Computed values

[GeF4(OH)2]2− in water, singlet octahedral complex by B3LYP-D4/C-PCM with 12 explicit outer waters → mean bond length from Ge to F 1.863 Å, mean bond length from Ge to hydroxide 1.856 Å, number of hydrogen bonds donated to the outer waters 2, number of hydrogen bonds accepted from the outer waters 8
aqueous [GeF5(OH)]²⁻, octahedral, singlet by B3LYP-D4/C-PCM with 12 explicit outer waters → mean bond length from Ge to F 1.848 Å, mean bond length from Ge to hydroxide 1.837 Å, number of hydrogen bonds donated to the outer waters 1, number of hydrogen bonds accepted from the outer waters 7
[GeF3(OH)3]2− in water, singlet octahedral complex by B3LYP-D4/C-PCM with 12 explicit outer waters → mean bond length from Ge to F 1.880 Å, mean bond length from Ge to hydroxide 1.874 Å, number of hydrogen bonds donated to the outer waters 3, number of hydrogen bonds accepted from the outer waters 8